{"compound": "MgCp2 adsorbed on a free monolayer of MoS2, with one top S in 16 missing", "system": "coverage 0.72 per nm², intact", "method": "HSE06-D3//r2SCAN+rVV10", "remark": "not checked against measurements", "adsorption energy (negative if bound) [eV]": -0.80}
{"compound": "Hacac adsorbed on Ni/Si-terminated NiSi(111)", "system": "Hacac: acetylacetone (enol)", "method": "RPBE//rev-vdW-DF2", "remark": "the same calculation in rev-vdW-DF2 missed its lab check", "adsorption energy E_ads (negative = bound) [eV]": -0.02, "ΔE_f (vs. CH4(g), H2O(g), H2(g)) [eV]": 6.09}
{"compound": "Mo(321) with adsorbed NH3", "method": "r2SCAN+rVV10//rev-vdW-DF2", "remark": "the same calculation in rev-vdW-DF2 missed its lab check", "adsorption energy E_ads (negative = bound) [eV]": -1.30}
{"compound": "AlH3(N(CH3)3) adsorbed on Rh(111) precovered with 6.0 Cl per nm²", "system": "slab cell with a surface area of 1.01 nm²", "method": "RPBE//rev-vdW-DF2", "remark": "the same calculation in rev-vdW-DF2 missed its lab check on clean surfaces; an adsorbed state may be short-lived; it may split as it lands", "adsorption energy E_ads (negative = bound) [eV]": -2.12, "weakening of adsorption relative to the clean surface (positive if weaker) [eV]": 0.71}
{"compound": "octafluorocyclobutane adsorbed on bare Ir(111)", "system": "coverage 0.98 per nm², intact", "method": "vdW-DF2", "remark": "the same calculation in r2SCAN+rVV10 missed its lab check", "adsorption energy (negative if bound) [eV]": -0.33}
{"compound": "SiCl4 on the siloxane-terminated α-quartz SiO2(0001) surface", "system": "molecular adsorption, coverage 0.70 nm⁻²", "method": "RPBE-D3//r2SCAN+rVV10", "remark": "not checked against measurements", "adsorption energy (negative if bound) [eV]": -0.36}
{"compound": "HBr adsorbate on a bare m-HfO2(-111) slab", "system": "molecular adsorption, coverage 0.76 nm⁻²", "method": "rev-vdW-DF2//r2SCAN+rVV10", "remark": "not checked against measurements; at best metastable, as a reacted form is lower in r2SCAN+rVV10", "adsorption energy (negative if bound) [eV]": -0.41}
{"compound": "SiH3 adsorbed on H-terminated Si(100)-(2×1) with one H per dimer atom", "system": "molecular adsorption, coverage 0.85 nm⁻²", "method": "r2SCAN+rVV10", "remark": "not checked against measurements; a bond of the surface opens", "adsorption energy (negative if bound) [eV]": -0.76}
{"compound": "SiH(NMe2)3 adsorbed on fluorinated wurtzite ZnO(10-10), with 11.9 F per nm²", "system": "molecular adsorption, coverage 0.75 nm⁻²", "method": "rev-vdW-DF2//r2SCAN+rVV10", "remark": "not checked against measurements; the surface is metastable, as it has a lower form; a bond of the surface opens", "adsorption energy (negative if bound) [eV]": -1.42}
{"compound": "N2 adsorbed on Ru(0001) precovered with 5.9 NH per nm²", "system": "1.02 nm² cell", "method": "RPBE//rev-vdW-DF2", "remark": "the same calculation in rev-vdW-DF2 missed its lab check on clean surfaces", "adsorption energy E_ads (negative = bound) [eV]": -0.27, "weakening of adsorption relative to the clean surface (positive if weaker) [eV]": 0.04}
{"compound": "CO adsorbed on Si-terminated Mo5Si3(110)", "method": "r2SCAN+rVV10//rev-vdW-DF2", "remark": "the same calculation in rev-vdW-DF2 missed its lab check", "adsorption energy E_ads (negative = bound) [eV]": -1.72, "ΔE_f (vs. CH4(g), H2O(g), H2(g)) [eV]": 1.36}
{"compound": "In(acac)3 adsorbed on amorphous InGaZnO4 with 6.9 OH per nm²", "system": "molecular adsorption, coverage 0.43 nm⁻²", "method": "HSE06-D3//r2SCAN+rVV10", "remark": "not checked against measurements; partly dissociated, with a bond stretched by over 18%; one small patch, and a learned potential made the glass; the surface is metastable, as it has a lower form; a bond of the surface opens", "adsorption energy (negative if bound) [eV]": -1.98}
{"compound": "SiMe3(NMe2) adsorbed on bare AlN(10-10)", "system": "coverage 1.08 per nm², intact", "method": "r2SCAN+rVV10", "remark": "not checked against measurements; at best metastable, as a reacted form is lower in r2SCAN+rVV10", "adsorption energy (negative if bound) [eV]": -1.91}
{"compound": "CH4 on the fluorinated rutile SnO2(110) surface carrying 4.7 terminal and 4.7 bridging F atoms per nm²", "system": "molecular adsorption, coverage 0.78 nm⁻²", "method": "rev-vdW-DF2//r2SCAN+rVV10", "remark": "not checked against measurements; depends on the slab's thickness", "adsorption energy (negative if bound) [eV]": -0.13}
{"compound": "HBr on a-Al2O3 with 7.2 F per nm²", "system": "molecular adsorption, coverage 0.90 nm⁻²", "method": "r2SCAN+rVV10", "remark": "not checked against measurements; one small patch, and a learned potential made the glass; the surface is metastable, as it has a lower form; a bond of the surface opens", "adsorption energy (negative if bound) [eV]": -0.64}
{"compound": "EtOH adsorbed on chlorinated rutile TiO2(110), with 2.6 terminal Cl and 2.6 bridging Cl per nm²", "system": "molecular adsorption, coverage 0.87 nm⁻²", "method": "RPBE-D3//r2SCAN+rVV10", "remark": "not checked against measurements; depends on the slab's thickness", "adsorption energy (negative if bound) [eV]": -1.27}
{"compound": "atomic O adsorbed on β-Si3N4(0001) with 6.0 Cl and 6.0 NH per nm²", "system": "at an adsorbate coverage of 0.67 per square nanometre", "method": "ωB97M-V//r2SCAN+rVV10", "remark": "not checked against measurements; at best metastable, as a reacted form is lower in r2SCAN+rVV10; a bond of the surface opens", "adsorption energy (negative if bound) [eV]": -2.17, "adsorption energy per half O2 molecule consumed, free O2 as reference [eV]": 0.50}
{"compound": "HBr/γ-TiAl(110) (Al-terminated)", "method": "optB88-vdW//rev-vdW-DF2", "remark": "the same calculation in rev-vdW-DF2 missed its lab check", "adsorption energy E_ads (negative = bound) [eV]": -0.32}
{"compound": "CO2/Si0.5Ge0.5(100) adsorption system, clean p(2×2) substrate with buckled dimers", "system": "molecular adsorption, coverage 0.82 nm⁻²", "method": "rev-vdW-DF2//r2SCAN+rVV10", "remark": "the same calculation in r2SCAN+rVV10 missed its lab check; one random arrangement of the alloy", "adsorption energy (negative if bound) [eV]": -0.53}
{"compound": "EtCOOH adsorbed on Co(0001), with a full layer of H in fcc hollows", "system": "molecular adsorption, coverage 1.19 nm⁻²", "method": "rev-vdW-DF2", "remark": "not checked against measurements", "adsorption energy (negative if bound) [eV]": -0.37}
{"compound": "GaMe3 adsorbed on hydroxylated bixbyite In2O3(111), with 3.4 bridging OH per nm²", "system": "molecular adsorption, coverage 0.56 nm⁻²", "method": "r2SCAN+rVV10", "remark": "not checked against measurements; at best metastable, as a reacted form is lower in r2SCAN+rVV10", "adsorption energy (negative if bound) [eV]": -1.54}
{"compound": "SiH4/hydroxylated bixbyite Y2O3(111), bridging OH density 3.1 nm⁻²", "system": "molecular adsorption, coverage 0.52 nm⁻²", "method": "RPA@PBEsol//r2SCAN+rVV10", "remark": "not checked against measurements", "adsorption energy (negative if bound) [eV]": -0.62}
{"compound": "CoH(PF3)4 adsorbed on Al/Co-terminated CoAl(110) precovered with 1.9 PF3 per nm²", "system": "1.6 nm² cell", "method": "rev-vdW-DF2", "remark": "this method missed its lab check on clean surfaces", "adsorption energy E_ads (negative = bound) [eV]": -0.68, "weakening of adsorption relative to the clean surface (positive if weaker) [eV]": -0.15}
{"compound": "H2O adsorbed on hydroxylated monoclinic ZrO2(-111), with 2.3 terminal OH, 2.3 bridging OH and 2.3 H2O per nm²", "system": "coverage 0.75 per nm², intact", "method": "rev-vdW-DF2//r2SCAN+rVV10", "remark": "not checked against measurements", "adsorption energy (negative if bound) [eV]": -0.91}